Simulation summary

| compound | system | functional | remark | result |
|---|---|---|---|---|
| H-covered Ge(111) with one adatom bound to each topmost Ge | etch step (*Ge)SiHCl2 + H2O(g) → *GeH + SiHCl2(OH)(g) (H2O breaking the last Si-Ge back bond), periodic slab with a lateral area of 1.25 nm² | transition-state theory on rev-vdW-DF2//r²SCAN+rVV10 | r2SCAN+rVV10 missed its lab check on barriers | common logarithm of the rate in s⁻¹ per empty site for crossing the barrier from the gas at 1 Torr and 25 °C -15.2; common logarithm of the rate in s⁻¹ per empty site for crossing the barrier from the gas at 1 Torr and 250 °C -7.8; common logarithm of the rate in s⁻¹ per empty site for crossing the barrier from the gas at 1 Torr and 600 °C -3.8; log10 k (k in s⁻¹, reaction from the adsorbed state, 25 °C) -9.1; log10 k (k in s⁻¹, reaction from the adsorbed state, 250 °C) -0.8 |
| amorphous SiO<sub>2</sub> surface with 4.1 OH groups per square nanometer | reaction (O)2ZrCl2* + H2O → (O)2ZrCl(OH)* + HCl (co-reactant's ligand exchange; following O-H* + ZrCl4 → O-ZrCl3* + HCl and then O-H* + O-ZrCl3* → (O)2ZrCl2* + HCl; the grafted Zr is bonded to two O and one OH of the surface), periodic cell with a 1.45 nm² cross section | transition-state theory on HSE06-D3(BJ)//r²SCAN+rVV10 | r2SCAN+rVV10 missed its lab check on barriers; one patch of a glass that a learned potential made; the products lie above the transition state | log_10 r for barrier crossing from the gas phase (r in s⁻¹ per unoccupied site, p = 1 Torr, T = 300 °C) 2.9; log_10 r for barrier crossing from the gas phase (r in s⁻¹ per unoccupied site, p = 1 Torr, T = 400 °C) 2.7; base-10 logarithm of the forward reaction rate constant (s⁻¹) from the adsorbed complex at 100 °C 0.7; base-10 logarithm of the forward reaction rate constant (s⁻¹) from the adsorbed complex at 200 °C 3.0; base-10 logarithm of the forward reaction rate constant (s⁻¹) from the adsorbed complex at 300 °C 4.5; base-10 logarithm of the forward reaction rate constant (s⁻¹) from the adsorbed complex at 400 °C 5.6 |